DFT results

compound	space group	system	functional	enthalpy of formation [eV per atom]
ordered HfTe1.5S1.5	#6	nanosheet, 1 layer	PBE+D3(BJ)	-0.9
AlInPSb	#156	-	PBE	-0.2